Computed values

rhombohedral WFeCo<sub>4</sub>Al<sub>2</sub> intermetallic (R-3m, no. 166); PBEsol; net magnetic moment μ: 0.93 μ_B/atom
hexagonal calcium hafnate (P6<sub>3</sub>/mmc, no. 194); SevenNet-0 (machine-learned potential); atomic volume: 14.4 Å^3/atom
cubic Hf<sub>4</sub>BC<sub>3</sub> (Pm-3m, no. 221), uniaxial [111] strain of +2.4%; BLYP; atomic volume: 13.5 Å^3/atom
LaCu5 (F-43m), on the lattice of LaAg5; r2SCAN; average distance from each atom to its closest neighbor: 2.838 angstrom; mean distance between the Cu site and its first-shell neighbors: 2.992 angstrom
orthorhombic OsSnPb intermetallic (Ima2, no. 46); PBEsol; density of states within about 0.2 eV of the Fermi energy: 0.875 states/eV per atom
Hf4N (Cmce), at 7.5 GPa; r2SCAN; longest N bond length in the first coordination shell: 2.204 angstrom; ΔV/V<sub>0</sub>: -4.705 %
rhombohedral La<sub>2</sub>Rh<sub>3</sub>Al intermetallic (R-3m, no. 166); M06-SX; calculated bandgap: 0.00 eV
GeSeTe (Immm), at 3 GPa; SOGGA; density of states within about 0.2 eV of the Fermi energy: 0.271 states/eV per atom
monoclinic C<sub>10</sub>H<sub>10</sub>Br<sub>4</sub>N<sub>2</sub>Zn (P2<sub>1</sub>/c, no. 14); HSE06+D3(BJ); atomic volume: 13.5 Å^3/atom
triclinic Mn<sub>4</sub>CdMgS<sub>2</sub>Se<sub>4</sub> (P1, no. 1); r2SCAN (remark: not the ground state); heat of formation: -1.02 eV/atom
K4Li2AlGaP4 (I222), -1.5% biaxial strain in the (001) plane; Hartree-Fock; calculated bandgap: 8.05 eV
trigonal ZrHf<sub>3</sub>Se<sub>7</sub>Te (P3m1, no. 156); LDA; calculated bandgap: 0.00 eV